Task: estimate the rev-vdW-DF2 result for CH$_3$CH(CH$_3$)NH$_2$ surface species on a NiAl(100) slab with aluminum termination.
Answer: shortest bond from adsorbate N to surface Al 2.04 Å, C-C bond length within the adsorbate 1.52 Å and C-N bond length within the adsorbate 1.51 Å